Simulation summary

Within DFT (PBEsol), Rb2NaFeBr6 (Fm-3m) (on the lattice of Cs2NaFeBr6) is found to have a mean nearest-neighbour distance of 2.826 angstrom and a ⟨d⟩ from the Rb site to its 12 NNs of 3.829 angstrom.

L10 NiPt (P4/mmm) was studied in r²SCAN+rVV10, where its mean atomic volume equals 13.0 Å³ per atom.